{"formula": "Cl₅CsGe₂", "sg": "I4/mcm", "xc": "r2SCAN+rVV10", "splitting of the top two valence bands [eV]": 0.00}